First-principles data

Nb2FePtSn2 [I-42d], neutral Nb-on-Fe antisite, 24-atom cell by MS1 => total magnetization of the cell 2.923 μ_B, maximum atom-resolved spin moment 1.134 μ_B
MnCo2Al4 [R-3m, No. 166], Hf(Mn), 1 in 6 by BEEF-vdW (remark: doubtful: it includes the strain energy of another functional's geometry) => energy of substitution 0.6 eV
BaAg2 [P6/mmm, No. 191] by PET-MAD-S 1.6 (machine-learned potential) => single-crystal elastic constant C44 16.96 GPa, νH 0.331, polycrystalline longitudinal sound velocity 3.103 km s⁻¹, isotropic aggregate VS 1.560 km s⁻¹, Debye temperature from elastic constants 168.8 K
PtCu (001) surface [I4_1/amd, No. 141], 20.9 Å film by DFT-r2SCAN => surface formation energy 2.0 J/m^2
K2AuAgO4 (010) surface [Amm2, No. 38], 8.6 Å film by r2SCAN+D3(BJ)-ATM => computed lowest direct band-gap energy E_dir 1.143 eV
Ca2MgCu4Ga3 [C222, No. 21], Au(Cu) (site 2 of 3), 1 in 12 by DFT-HSE06 => density of electronic states g(E) within roughly 0.4 eV on either side of the Fermi level 0.379 states/eV per atom
La6IrO12 [R-3, No. 148], V(O)^0 (next to 1 Ir), 38-atom cell by DFT-r2SCAN => mean outward relaxation of the nearest neighbours around the defect 0.216 angstrom, max. displacement of host atoms 0.304 angstrom
Mg8N4H3F [R-3m, No. 166] by DFT-HSE06 => mass density 2.559 g/cc, nearest-neighbor distance averaged over all atoms 2.162 angstrom, lattice constant a 6.299 angstrom, length of lattice vector c 15.43 angstrom, avg. distance from F to its 6 NNs 2.382 angstrom, avg. distance from H to its 6 NNs 2.386 angstrom
Co2NiAu6Ga6 [R3, No. 146] by vdW-DF-cx (remark: doubtful: it includes the strain energy of another functional's geometry) => E_mix (ref. CoAu2Ga2 and NiAu2Ga2, both P3m1) 3.115 meV/atom
Pt4Cu3Sn [I4/mmm, No. 139] by DFT-PBEsol => lowest Γ-point phonon frequency excluding acoustic modes (imaginary reported as negative) 79.93 cm⁻¹
LaScB2O6 [R-3, No. 148], Y(La), 1 in 4 by r2SCAN-L => computed largest eigenvalue gap in the neighborhood of the Fermi level 4.785 eV, computed HOMO-LUMO gap 4.785 eV
Cu2TeSe3 [Cc, No. 9] by PET-OMat-S (machine-learned potential) => compression modulus 36 GPa
Ni3Cu2Al [C2/m] by DFT-HSE06 (remark: doubtful) => computed bandgap energy 0.0 eV
UIrSi3 (100) surface [I4mm, No. 107], 8.2 Å film by DFT-PBEsol => surface formation energy 1.6 J/m^2
Mg4AgCu [I422], (100) surface, 6.5 Å film by DFT-HSE06 (remark: doubtful) => density of electronic states g(E) within roughly 0.2 eV on either side of the Fermi level 0.334 states/eV per atom
Sr2SnO4 [Cmce, No. 64], Na(Sr), 1 in 8 by DFT-PBEsol => energy of substitution 4.6 eV